{"compound": "planar-constrained hexagonal h-GaN doped with Si on 18.8% of cation sites and charge-balanced by 6.25% cation vacancies", "system": "cell and ions relaxed to zero stress, single Ga₃₆Si₉N₄₈ SQS cell", "method": "HSE06 on r²SCAN+rVV10 geometries", "remark": "not checked against measurements", "VBO vs. wurtzite phase, anion-site alignment [eV]": 0.10, "CBM offset from the wurtzite phase with alignment at the anions [eV]": -0.06}
{"compound": "vacancy-compensated Hf-doped rocksalt Al₀.₆₇Sc₀.₃₃N (Hf on 18.8% and vacancies on 6.25% of all cation sites)", "system": "cell and ions relaxed to zero stress, single Al₂₀Sc₁₆Hf₉N₄₈ SQS cell", "method": "HSE06 on r²SCAN+rVV10 geometries", "remark": "not checked against measurements", "VBO vs. wurtzite phase, anion-site alignment [eV]": 0.03, "CBM offset from the wurtzite phase with alignment at the anions [eV]": -1.33}
{"compound": "nonpolar layered hexagonal Al₀.₇₅Sc₀.₂₅N with its layers held flat and beryllium substituting for 4.17% of the cations and oxygen for 4.17% of the anions", "system": "cell and ions relaxed to zero stress, single Al₃₄Sc₁₂Be₂N₄₆O₂ SQS cell", "method": "HSE06 on r²SCAN+rVV10 geometries", "remark": "not checked against measurements", "VBO vs. wurtzite phase, anion-site alignment [eV]": 1.27, "CBM offset from the wurtzite phase with alignment at the anions [eV]": -0.37}
{"compound": "cubic zinc-blende Ga₀.₇₅Sc₀.₂₅N with 16.7% of the cations substituted by Lu", "system": "cell and ions relaxed to zero stress, single Ga₂₈Sc₁₂Lu₈N₄₈ SQS cell", "method": "HSE06 on r²SCAN+rVV10 geometries", "remark": "not checked against measurements", "VBO vs. wurtzite phase, anion-site alignment [eV]": -0.14, "CBM offset from the wurtzite phase with alignment at the anions [eV]": -0.17}
{"compound": "Gd-doped layered hexagonal AlN (4.17% of cation sites, layers held flat)", "system": "cell and ions relaxed to zero stress, single Al₄₆Gd₂N₄₈ SQS cell", "method": "HSE06 on r²SCAN+rVV10 geometries", "remark": "not checked against measurements; 4f levels left out", "VBO vs. wurtzite phase, anion-site alignment [eV]": 1.17, "CBM offset from the wurtzite phase with alignment at the anions [eV]": 0.24}
{"compound": "zinc-blende-type AlN alloyed with Li and V at cation fractions of 4.17% and 4.17%, respectively", "system": "cell and ions relaxed to zero stress, single Al₄₄Li₂V₂N₄₈ SQS cell", "method": "HSE06 on r²SCAN+rVV10 geometries", "remark": "not checked against measurements", "VBO vs. wurtzite phase, anion-site alignment [eV]": 1.32, "CBM offset from the wurtzite phase with alignment at the anions [eV]": -0.32}
{"compound": "layered hexagonal (held flat) AlN with Hf on 8.33% of the cation sites and C on 8.33% of the anion sites", "system": "stress-free, one quasi-random Al44Hf4C4N44 cell", "method": "HSE06 on r²SCAN+rVV10 geometries", "remark": "not checked against measurements", "VBO vs. wurtzite phase, anion-site alignment [eV]": 0.73, "CBM offset from the wurtzite phase with alignment at the anions [eV]": 0.28}
{"compound": "zinc blende Al0.75Sc0.25N with Zn on 2.08% of the cation sites and Si on 2.08% of the cation sites", "system": "stress-free, one quasi-random Al34Sc12SiZnN48 cell", "method": "HSE06 on r²SCAN+rVV10 geometries", "remark": "not checked against measurements", "VBO vs. wurtzite phase, anion-site alignment [eV]": 0.12, "CBM offset from the wurtzite phase with alignment at the anions [eV]": -0.88}
{"compound": "hexagonal Al₀.₆₇Sc₀.₃₃N (layered, basal planes fixed flat) with 12.5% Be cation-site occupancy and a compensating N-site vacancy fraction of 4.17%", "system": "cell and ions relaxed to zero stress, single Al₂₆Sc₁₆Be₆N₄₆ SQS cell", "method": "HSE06 on r²SCAN+rVV10 geometries", "remark": "not checked against measurements", "VBO vs. wurtzite phase, anion-site alignment [eV]": 0.88, "CBM offset from the wurtzite phase with alignment at the anions [eV]": -0.01}
{"compound": "cubic zinc-blende Ga₀.₇₅Sc₀.₂₅N with 12.5% of the cations substituted by Y", "system": "cell and ions relaxed to zero stress, single Ga₃₀Sc₁₂Y₆N₄₈ SQS cell", "method": "HSE06 on r²SCAN+rVV10 geometries", "remark": "not checked against measurements", "VBO vs. wurtzite phase, anion-site alignment [eV]": -0.13, "CBM offset from the wurtzite phase with alignment at the anions [eV]": -0.18}
{"compound": "B1-phase Al₀.₈₃Sc₀.₁₇N with La occupying 8.33% of cation sites", "system": "cell and ions relaxed to zero stress, single Al₃₆Sc₈La₄N₄₈ SQS cell", "method": "HSE06 on r²SCAN+rVV10 geometries", "remark": "not checked against measurements", "VBO vs. wurtzite phase, anion-site alignment [eV]": 0.58, "CBM offset from the wurtzite phase with alignment at the anions [eV]": -0.63}
{"compound": "Ti-substituted ZnO in the zinc blende structure, 2.08% of cation sites, charge-balanced by empty cation sites (2.08% of cation sites)", "system": "cell and ions relaxed to zero stress, single Zn₄₆TiO₄₈ SQS cell", "method": "HSE06 on r²SCAN+rVV10 geometries", "remark": "not checked against measurements", "VBO vs. wurtzite phase, anion-site alignment [eV]": 0.06, "CBM offset from the wurtzite phase with alignment at the anions [eV]": -0.11}
{"compound": "O-substituted zinc blende GaN, 6.25% on anion sites, with 2.08% of cation sites vacant to compensate", "system": "relaxed lattice, Ga₄₇N₄₅O₃ simulation cell", "method": "HSE06 on r²SCAN+rVV10 geometries", "remark": "not checked against measurements", "VBO vs. wurtzite phase, anion-site alignment [eV]": 0.08, "CBM offset from the wurtzite phase with alignment at the anions [eV]": -0.18}
{"compound": "B1-phase AlN with Sc occupying 33.3% of cation sites", "system": "cell and ions relaxed to zero stress, single Al₃₂Sc₁₆N₄₈ SQS cell", "method": "HSE06 on r²SCAN+rVV10 geometries", "remark": "not checked against measurements", "VBO vs. wurtzite phase, anion-site alignment [eV]": 1.13, "CBM offset from the wurtzite phase with alignment at the anions [eV]": -0.94}
{"compound": "rock salt Al0.83Sc0.17N with O on 6.25% of the anion sites and compensating vacancies on 2.08% of the cation sites", "system": "stress-free, one quasi-random Al39Sc8N45O3 cell", "method": "HSE06 on r²SCAN+rVV10 geometries", "remark": "not checked against measurements", "VBO vs. wurtzite phase, anion-site alignment [eV]": 0.68, "CBM offset from the wurtzite phase with alignment at the anions [eV]": -0.73}
{"compound": "B1-phase Al₀.₇₅Sc₀.₂₅N with Ga occupying 33.3% of cation sites", "system": "cell and ions relaxed to zero stress, single Al₂₀Ga₁₆Sc₁₂N₄₈ SQS cell", "method": "HSE06 on r²SCAN+rVV10 geometries", "remark": "not checked against measurements", "VBO vs. wurtzite phase, anion-site alignment [eV]": 0.77, "CBM offset from the wurtzite phase with alignment at the anions [eV]": -0.37}
{"compound": "zinc-blende-type Al₀.₇₅Sc₀.₂₅N alloyed with Zn and Si at cation fractions of 8.33% and 8.33%, respectively", "system": "cell and ions relaxed to zero stress, single Al₂₈Sc₁₂Si₄Zn₄N₄₈ SQS cell", "method": "HSE06 on r²SCAN+rVV10 geometries", "remark": "not checked against measurements", "VBO vs. wurtzite phase, anion-site alignment [eV]": 0.12, "CBM offset from the wurtzite phase with alignment at the anions [eV]": -0.47}
{"compound": "B1-phase Al₀.₆₇Sc₀.₃₃N with B occupying 2.08% of cation sites", "system": "cell and ions relaxed to zero stress, single Al₃₁Sc₁₆BN₄₈ SQS cell", "method": "HSE06 on r²SCAN+rVV10 geometries", "remark": "not checked against measurements", "VBO vs. wurtzite phase, anion-site alignment [eV]": 0.83, "CBM offset from the wurtzite phase with alignment at the anions [eV]": -0.63}
{"compound": "rock salt AlN with Ca on 8.33% of the cation sites and Si on 8.33% of the cation sites", "system": "stress-free, one quasi-random Al40Ca4Si4N48 cell", "method": "HSE06 on r²SCAN+rVV10 geometries", "remark": "not checked against measurements", "VBO vs. wurtzite phase, anion-site alignment [eV]": 0.20, "CBM offset from the wurtzite phase with alignment at the anions [eV]": 0.84}
{"compound": "rock salt AlN with Sc on 33.3% of the cation sites", "system": "stress-free, one quasi-random Al32Sc16N48 cell", "method": "HSE06 on r²SCAN+rVV10 geometries", "remark": "not checked against measurements", "VBO vs. wurtzite phase, anion-site alignment [eV]": 1.16, "CBM offset from the wurtzite phase with alignment at the anions [eV]": -1.12}
{"compound": "B1-phase AlN with Ca occupying 33.3% and Ta occupying 16.7% of cation sites", "system": "cell and ions relaxed to zero stress, single Al₂₄Ca₁₆Ta₈N₄₈ SQS cell", "method": "HSE06 on r²SCAN+rVV10 geometries", "remark": "not checked against measurements", "VBO vs. wurtzite phase, anion-site alignment [eV]": -0.37, "CBM offset from the wurtzite phase with alignment at the anions [eV]": -0.39}
{"compound": "zinc blende Al0.75Sc0.25N with Ge on 6.25% of the cation sites and compensating vacancies on 2.08% of the cation sites", "system": "stress-free, one quasi-random Al32Sc12Ge3N48 cell", "method": "HSE06 on r²SCAN+rVV10 geometries", "remark": "not checked against measurements", "VBO vs. wurtzite phase, anion-site alignment [eV]": 0.16, "CBM offset from the wurtzite phase with alignment at the anions [eV]": -0.73}
{"compound": "B1-phase ZnO with Be occupying 16.7% of cation sites", "system": "cell and ions relaxed to zero stress, single Zn₄₀Be₈O₄₈ SQS cell", "method": "HSE06 on r²SCAN+rVV10 geometries", "remark": "not checked against measurements", "VBO vs. wurtzite phase, anion-site alignment [eV]": 0.04, "CBM offset from the wurtzite phase with alignment at the anions [eV]": 0.09}
{"compound": "cubic zinc-blende GaN with 33.3% of the cations substituted by Y", "system": "cell and ions relaxed to zero stress, single Ga₃₂Y₁₆N₄₈ SQS cell", "method": "HSE06 on r²SCAN+rVV10 geometries", "remark": "not checked against measurements", "VBO vs. wurtzite phase, anion-site alignment [eV]": -0.01, "CBM offset from the wurtzite phase with alignment at the anions [eV]": -0.06}
{"compound": "B1-phase Al₀.₇₅Sc₀.₂₅N with Y occupying 16.7% of cation sites", "system": "cell and ions relaxed to zero stress, single Al₂₈Sc₁₂Y₈N₄₈ SQS cell", "method": "HSE06 on r²SCAN+rVV10 geometries", "remark": "not checked against measurements", "VBO vs. wurtzite phase, anion-site alignment [eV]": 0.97, "CBM offset from the wurtzite phase with alignment at the anions [eV]": -1.18}
{"compound": "GaN with dual cation substitution by Mg (12.5%) and Zr (12.5%) in the layered-hexagonal (h-BN-type) phase, layers held planar", "system": "cell and ions relaxed to zero stress, single Ga₃₆Mg₆Zr₆N₄₈ SQS cell", "method": "HSE06 on r²SCAN+rVV10 geometries", "remark": "not checked against measurements", "VBO vs. wurtzite phase, anion-site alignment [eV]": 0.44, "CBM offset from the wurtzite phase with alignment at the anions [eV]": 0.07}
{"compound": "cubic zinc-blende AlN with 16.7% of the cations substituted by Sb", "system": "cell and ions relaxed to zero stress, single Al₄₀Sb₈N₄₈ SQS cell", "method": "HSE06 on r²SCAN+rVV10 geometries", "remark": "not checked against measurements", "VBO vs. wurtzite phase, anion-site alignment [eV]": -0.03, "CBM offset from the wurtzite phase with alignment at the anions [eV]": 0.21}
{"compound": "zinc blende AlN with Be on 12.5% of the cation sites and Si on 12.5% of the cation sites", "system": "stress-free, one quasi-random Al36Be6Si6N48 cell", "method": "HSE06 on r²SCAN+rVV10 geometries", "remark": "not checked against measurements", "VBO vs. wurtzite phase, anion-site alignment [eV]": -0.34, "CBM offset from the wurtzite phase with alignment at the anions [eV]": -1.34}
{"compound": "zinc-blende-type AlN alloyed with Mg and Mo at cation fractions of 25% and 8.33%, respectively", "system": "cell and ions relaxed to zero stress, single Al₃₂Mg₁₂Mo₄N₄₈ SQS cell", "method": "HSE06 on r²SCAN+rVV10 geometries", "remark": "not checked against measurements", "VBO vs. wurtzite phase, anion-site alignment [eV]": -0.41, "CBM offset from the wurtzite phase with alignment at the anions [eV]": 0.39}
{"compound": "B-doped layered hexagonal Al₀.₆₇Sc₀.₃₃N (4.17% of cation sites, layers held flat)", "system": "cell and ions relaxed to zero stress, single Al₃₀Sc₁₆B₂N₄₈ SQS cell", "method": "HSE06 on r²SCAN+rVV10 geometries", "remark": "not checked against measurements", "VBO vs. wurtzite phase, anion-site alignment [eV]": 0.99, "CBM offset from the wurtzite phase with alignment at the anions [eV]": -0.12}
{"compound": "B1-phase AlN with Ca occupying 33.3% and V occupying 16.7% of cation sites", "system": "cell and ions relaxed to zero stress, single Al₂₄Ca₁₆V₈N₄₈ SQS cell", "method": "HSE06 on r²SCAN+rVV10 geometries", "remark": "not checked against measurements", "VBO vs. wurtzite phase, anion-site alignment [eV]": -0.49, "CBM offset from the wurtzite phase with alignment at the anions [eV]": 0.08}
{"compound": "layered hexagonal (held flat) Al0.75Sc0.25N with Mg on 18.8% of the cation sites and compensating vacancies on 6.25% of the N sites", "system": "stress-free, one quasi-random Al27Sc12Mg9N45 cell", "method": "HSE06 on r²SCAN+rVV10 geometries", "remark": "not checked against measurements", "VBO vs. wurtzite phase, anion-site alignment [eV]": 0.37, "CBM offset from the wurtzite phase with alignment at the anions [eV]": 0.06}